Simulation summary

Task: estimate the RPBE//rev-vdW-DF2 result for CH3N(CH3)CH2C(CH3)O on the Ni-terminated (100) surface of δ-Ni2Si (axes b < a < c) bearing 15.3 Si atoms per nm² (1.05 nm² cell) (remark: the same calculation in rev-vdW-DF2 missed its lab check on clean surfaces; the surface itself rearranges).
Answer: ΔE_ads (negative for stable adsorption) -0.52 eV and ΔΔE_ads vs. clean surface (positive = weaker binding) 0.01 eV

Task: estimate the r2SCAN on r2SCAN+rVV10 geometries result for one Kr atom in amorphous Ga2O3 network (at one cell's lowest site, centred 0.7 Å from the nearest atom of the undisturbed glass, closest contact Kr to O 2.74 Å) (remark: not checked against measurements; a learned potential made the glass; bonds of the glass change).
Answer: incorporation energy E_inc (free-gas reference, negative means bound) 1.98 eV

Task: estimate the LAK on r2SCAN geometries result for an O atom (bonded to 1 In and 3 Zn at 1.96 to 2.09 Å) in In-Zn-O in the amorphous phase (In:Zn at. ratio 1:2) (defect-free, quenched sample 4) (remark: such values missed their lab check; a learned potential made the glass).
Answer: oxygen-17 quadrupolar coupling C_Q 1.64 MHz

Q: What does HSE06 ΔSCF on r2SCAN+rVV10 geometries give for a C atom (in a molecule with no bond to the surface; bonded to 3 H and N; one of 2 alike) of intact adsorbed 1,3-dimethylimidazol-2-ylidene on hydroxylated alpha-phase Al2O3 (0001) with 15.3 × 10¹⁴ bridging OH groups per cm² (coverage 0.73 per nm²) (remark: not checked against measurements)?
A: The core-level C 1s binding-energy shift (relative to C bonded to 3 H and N in gaseous IMe) is -0.79 eV.

Task: estimate the RPBE//rev-vdW-DF2 result for isomerization of the cyclic adsorbate cyclo[CCCHCCH(O)CH]* to ring-opened CHCCCHCCHO* on Ir(100) (remark: not checked against measurements).
Answer: reaction energy for separately adsorbed reactants and products -1.66 eV

Q: What does r²SCAN give for a free-standing (110) slab, 0.64 nm thick, of AuAl2 (Fm-3m) (3 atomic layers, 300 K, current along [1-10], by projection on atomic spheres)?
A: The relative contribution of atomic layer 1 from the top (aluminum and gold) to the ballistic conductance is 35.9 % and the relative contribution of atomic layer 2 from the top (aluminum and gold) to the ballistic conductance is 28.2 %.

Task: estimate the RPBE//r2SCAN+rVV10 result for the reaction N-H* + GeMe4 → N-GeMe3* + CH4 (first ligand exchange) on β-Si3N4(0001) with 6.0 NH2 and 6.0 NH per nm² (1.50 nm² cell) (remark: not checked against measurements).
Answer: adsorption energy prior to reaction (negative values indicate binding) 0.27 eV, ΔE from infinitely separated reactants to infinitely separated products 0.08 eV, energy of the adsorbed products relative to the separated reactants, prior to desorption 0.21 eV and volatile by-product desorption energy -0.13 eV

Q: What does r2SCAN on HSE06 geometries give for a B substitutional on Al complexed with a Be substitutional on Al (B_Al–Be_Al) in wurtzite AlN (P6_3mc) (charge 0, spin 1/2, about C1 symmetry, nucleus: Al with 4 N at 1.87 to 1.95 Å, 1.95 Å from the atom with the most spin) (remark: the isotropic part lacks core polarization)?
A: The ²⁷Al Fermi contact coupling A_iso is -27.0 MHz and the axial part b of the aluminum-27 hyperfine interaction (A∥ = A_iso + 2b) is 0.62 MHz.

Q: What does HISS give for V_O near the a-HfO2/1L-WS2 interface (3.0 Å into the amorphous HfO2 from interface 2, at a site bonded to 4 Hf, Fermi level at the VBM of monolayer WS2, against O2 molecules) (remark: one site in one model; a nearby site is lower; a lower state of another sort isn't counted; a lower structure may be missing; not checked against measurements)?
A: The ΔH_f (q = +2) is 1.78 eV.

Q: What does binary-encounter-Bethe (BEB) theory on G0W0 levels//ωB97X-D3(BJ) give for gaseous BiMe (name: methylbismuth) (remark: not checked against measurements)?
A: The total electron ionization cross section at 70 eV is 8.69 Å², the total electron ionization cross section at 100 eV is 7.93 Å², the total electron ionization cross section at 200 eV is 5.76 Å², the total electron ionization cross section at 500 eV is 3.16 Å² and the total electron ionization cross section at 1000 eV is 1.87 Å².

Q: What does r2SCAN on r2SCAN+rVV10 geometries give for an F atom (bonded to Hf of the surface; accepting an H bond from N; one of 2 alike) of reacted ClF3 (split into ClF (with no bond to the surface) and 2 × F (on Hf)) on aminated monoclinic HfO2(001) slab with 3.8 NH2 and 3.8 OH per nm², both in bridge sites (coverage 0.95 per nm²) (remark: the surface is metastable, as it has a lower form; other products may be lower)?
A: The F Bader charge (ground state) is -0.76 e, the Bader charge on F in the core-hole state, including the charge of the hole is 0.00 e and the extra electrons in the adsorbate's Bader volumes with the core hole relative to the ground state (overestimate of charge transfer) is 0.22.

Task: estimate the ωB97M-V/C-PCM//B3LYP-D4 result for the aqueous cleavage of the Si-O bond of the silicon oxynitride cluster model Si(NH2)3-OSiH3 by F⁻ with NH4⁺ (3 further explicit waters, etchant at 1 mol/L, its parts already together, associative path) (remark: this method missed its lab check; the change with temperature is unreliable; probably overstates the barrier, as another protonated group would leave first).
Answer: base-10 logarithm of the per-bond Eyring rate in s⁻¹ at 80 °C and a pre-associated etchant concentration of 1 mol L⁻¹ 1.6